Simulation summary

Calculations on TiIrPtGa (space group I-4m2) with r2SCAN yield a Fermi-level density of states of 0.11 per eV per atom.
Calculations on Ag2 La1 Mg4 (space group Cmmm, orthorhombic) with r2SCAN yield a Fermi-level density of states of 0.56 per eV per atom.
With r2SCAN, we obtain for C2 Cr3 Ga1 (space group P6₃/mmc, hexagonal) a Fermi-level density of states of 0.51 per eV per atom.
Calculations on CaIn5 (space group Immm) with r2SCAN yield a Fermi-level density of states of 0.42 per eV per atom.
Calculations on Mg3Pd3Ga2 (space group Cmcm) with r2SCAN yield a Fermi-level density of states of 0.31 per eV per atom.
Calculations on Ge1 Mo1 (space group P2₁3, cubic) with r2SCAN yield a Fermi-level density of states of 0.67 per eV per atom.
Calculations on Ge11 Ni18 Sc6 (space group Immm, orthorhombic) with r2SCAN yield a Fermi-level density of states of 0.45 per eV per atom.
With r2SCAN, we obtain for Ga3 Nb12 Ni1 (space group Pmmm, orthorhombic) a Fermi-level density of states of 1.14 per eV per atom.
Calculations on Ba1 Ge2 In6 (space group P4/mmm, tetragonal) with r2SCAN yield a Fermi-level density of states of 0.48 per eV per atom.
Calculations on Bi2 Ti7 (space group P6̄2m, hexagonal) with r2SCAN yield a Fermi-level density of states of 0.76 per eV per atom.
With r²SCAN+rVV10, we obtain for Sn3TeSe6 (space group P21/m) a Fermi-level density of states of 0.006 per eV per atom.
With r2SCAN, we obtain for Ir2 Mg5 Rh1 (space group Pbam, orthorhombic) a Fermi-level density of states of 0.23 per eV per atom.
Calculations on Y5Pt2Au (space group I4/mcm) with r2SCAN yield a Fermi-level density of states of 0.86 per eV per atom.
Calculations on Ni9 Ta2 Zn1 (space group P4/mmm, tetragonal) with r2SCAN yield a Fermi-level density of states of 0.10 per eV per atom.
Calculations on Y2Ag2In3 (space group C2/m) with r2SCAN yield a Fermi-level density of states of 0.39 per eV per atom.
Calculations on Au2 In6 Pt1 (space group Immm, orthorhombic) with r2SCAN yield a Fermi-level density of states of 0.31 per eV per atom.
Calculations on Ca1 Fe1 Ir1 Si2 (space group I4̄m2, tetragonal) with r2SCAN yield a Fermi-level density of states of 0.38 per eV per atom.
Calculations on P3 S1 Te4 Y8 (space group R3̄m, rhombohedral) with r²SCAN+rVV10 yield a Fermi-level density of states of 0.32 per eV per atom.
Calculations on Ba1 La1 Mn2 O5 (space group P4/mmm, tetragonal) with r²SCAN+U yield a Fermi-level density of states of 0.083 per eV per atom.
Calculations on Ga2 Ir2 Sc1 (space group P4/mbm, tetragonal) with r2SCAN yield a Fermi-level density of states of 0.40 per eV per atom.
Calculations on In1 Ir1 Sr2 (space group Amm2, orthorhombic) with r2SCAN yield a Fermi-level density of states of 0.47 per eV per atom.
Calculations on Al4 Ni3 Pt2 (space group C2/m, monoclinic) with r2SCAN yield a Fermi-level density of states of 0.30 per eV per atom.
With r2SCAN, we obtain for Mo1 Sb2 Sc6 (space group P6̄2m, hexagonal) a Fermi-level density of states of 0.40 per eV per atom.
With r2SCAN, we obtain for B4 Nb1 Y1 (space group P6/mmm, hexagonal) a Fermi-level density of states of 0.16 per eV per atom.